a free-standing (100) film of 7 cation layers cut from polar orthorhombic (Pca21) ZrO2, polar axis c, bare / r2SCAN+rVV10 (remark: not checked against measurements) / mean bond length in cation layer 1 (counted from the surface, mean of both faces): 2.057 Å / mean bond length in cation layer 2 (counted from the surface, mean of both faces): 2.121 Å / mean bond length in cation layer 3 (counted from the surface, mean of both faces): 2.137 Å / mean bond length in cation layer 4 (counted from the surface, mean of both faces): 2.140 Å
clean Mo(110), C atom (bonded to H and 2 C, and to 2 Mo of the surface; one of 2 alike) of intact adsorbed Mo(C6H6)2, at a coverage of 0.89/nm² / RPBE ΔSCF on r2SCAN+rVV10 geometries (remark: its lab check passed, but had no case like this; partly dissociated, with a bond stretched by over 18%; at best metastable, as a reacted form is lower) / core-level C 1s binding energy (from the Fermi level, calibrated to one measured line): 284.25 eV
amorphous InGaZnO_x (In/Ga/Zn molar ratio 5/1/6), O atom (neighbours Zn at 1.92 Å (which has 5 O), In at 2.04 Å (6 O), In at 2.09 Å (6 O); 3.72 Å from the defect) at interstitial H (charge -1; as H on metal; nearest metals Zn at 1.7 Å, Zn at 1.8 Å, In at 2.6 Å, In at 2.9 Å and Ga at 3.0 Å) / r2SCAN ΔSCF (remark: not checked against measurements; a learned potential made the glass; usually not the lowest form at this charge; without the cell's charged background, about 0.2 eV higher per unit of positive charge) / core-level O 1s binding-energy shift (relative to its element's mean in the defect-free film): -0.31 eV
clean Cu(111), O atom (bonded to C; one of 4 alike) of intact adsorbed W(CO)6, at a coverage of 1.14/nm² / RPBE ΔSCF on r2SCAN+rVV10 geometries (remark: its lab check passed, but had no case like this; at best metastable, as a reacted form is lower; a charge-transfer final state, so the main line may lie higher) / core-level O 1s binding energy (from the Fermi level, calibrated to one measured line): 532.85 eV